DFT results

| crystal | symmetry | system | functional | remark | result |
|---|---|---|---|---|---|
| conversion of adsorbed AlH(CH3)2 and adsorbed NiCl2 into adsorbed AlH(CH3)2Cl and adsorbed NiCl on Al-terminated NiAl(100) | - | - | harmonic transition-state theory on rev-vdW-DF2 | this method missed its lab check on barriers | lg(k_f/s⁻¹) at 200 °C, site-normalised, unit coverages 8.8; lg(k_f/s⁻¹) at 300 °C, site-normalised, unit coverages 9.4; lg(k_f/s⁻¹) at 400 °C, site-normalised, unit coverages 9.8 |
| α-GaN | - | magnesium-boron pair (MgGa–BGa), charge 0, spin 1/2, about C1 symmetry, nucleus: Ga with 4 N at 1.92 to 1.94 Å, 1.93 Å from the atom with the most spin | PBEsol on HSE06 geometries | the isotropic part lacks core polarization | A_iso(⁶⁹Ga) -84.0 MHz; dipolar hyperfine coupling T(⁶⁹Ga) (A∥ = A_iso + 2T) -1.85 MHz |
| NiSi | Pnma, orthorhombic | free-standing (010) slab, 1.17 nm thick,, slab of 7 atomic layers, ordered Cl adlayer (3.5 atoms/nm²) on the top surface | RPBE on rescaled r2SCAN geometries | this method missed its lab check on elements' work functions | average work function of the top and bottom surfaces 4.83 eV |
| amorphous Ga-Zn oxide (Ga:Zn = 5:1) | - | O atom (bonded to 3 Ga; to 2 Ga and 1 Zn without the defect; 2.67 Å from the defect) at interstitial H (charge -1; as H on metal; nearest metals Ga at 1.5 Å, Zn at 2.2 Å, Ga at 2.7 Å, Ga at 3.0 Å and Ga at 3.3 Å) | LAK on r2SCAN geometries | such values missed their lab check; a learned potential made the glass; usually not the lowest form at this charge; includes a lasting rearrangement of the glass; the sign means little, as η is near 1 | ¹⁷O quadrupolar coupling constant C_Q 5.05 MHz |
| amorphous In-Zn oxide (In:Zn = 1:5) | - | Zn atom (bonded to 4 O at 1.92 to 2.06 Å), defect-free, quenched sample 5 | r2SCAN with semicore states | such values missed their lab check; a learned potential made the glass | zinc-67 quadrupolar coupling C_Q -17.5 MHz |
| O/Cl:Ge(100)-(2×1) (one Cl on every dimer atom, 0.8 O nm⁻²) | - | reaction 1/2 O2(g) → O(surface), 1.28 nm² surface cell | RPBE//r2SCAN+rVV10 | r2SCAN+rVV10 missed its lab check on metals; a rebuilt layer, which a real surface needn't reach | mean energy change of the reaction on going from zero to this coverage -1.85 eV |
| PtAl2 | Fm-3m, cubic | oxygen at an interstitial site (O_i), O at its most stable position, relative to O2 gas | r2SCAN+rVV10 on rescaled r2SCAN geometries | not checked against measurements; the lowest interstitial has a host atom off its site, which may take a high barrier to reach; in the undisturbed crystal it would dissolve less, bind to vacancies more strongly and perhaps move faster | heat of solution without zero-point correction -2.45 eV; solution energy including r2SCAN zero-point energy -2.43 eV |
| ordered In0.125Al0.875N | Cm, monoclinic | platinum substitutional on aluminum (PtAl), ordered-alloy cell, site 2a, N coordination number 4, mean interatomic distance to these N atoms 1.91 Å | DFT-r2SCAN | this charge state isn't settled | Bader charge of the Pt atom in charge state -1 0.33 e |